Simulation summary

1. crystal of Cu2O with lithium doping of 10^18 per cm³, thermally annealed at 400 °C following 600 °C growth at anion share 0 under hydrogen at 10^−1 bar: HSE06 defect energies with PBEsol corrections (remark: hydrogen from H2 or its compound with the anion, whichever gives it the lower chemical potential) acceptor level 0.145 eV